Simulation summary

In-doped wurtzite Ga0.75Sc0.25N with In on 2.08% of cation sites, σ = 0, single SQS configuration, Ga35Sc12InN48 by r²SCAN+rVV10 -> density 5.396 g/cm^3, effective polar phonon frequency (⊥ c) 541 1/cm, effective polar phonon frequency along c 480 1/cm
the gas-phase reaction SnCl3(NEtMe) → SnHCl3 + MeN=CHMe by transition-state theory on r²SCAN-D4//PBE0-D3(BJ) (remark: not checked against measurements) -> log10 of the high-pressure-limit rate constant in s⁻¹ at 200 °C -9.1, log10 of the high-pressure-limit rate constant in s⁻¹ at 300 °C -5.2, log10 of the high-pressure-limit rate constant in s⁻¹ at 400 °C -2.4
Rh in place of one Co atom 3.8 Å below the Si-terminated CoSi2(111) surface by RPBE on rescaled rev-vdW-DF2 geometries (remark: the same calculation in rev-vdW-DF2 missed its lab check on pure metals; the thin clean slab is slightly more stable with its upper planes slid) -> Rh-on-Co substitutional formation energy E_form with chemical potentials from the elemental solids (Co ferromagnetic) -0.05 eV
beta-Ga2O3 (C2/m), interstitial Ga, in its lowest form at each charge by HSE06 (remark: not checked against measurements) -> ΔV_rel (q = +1, E_F = E_V) 19.6 Å3, relaxation volume for q = +1, E_F at the CBM 27.0 Å3, gradient of formation energy against tensile biaxial strain, (001) plane, charge +1, p-type limit (E_F at VBM) -314 meV/%, ∂E_form/∂ε for [100] uniaxial loading with free lateral relaxation, tensile strain positive, charge +1, Fermi energy at the VBM -108 meV/%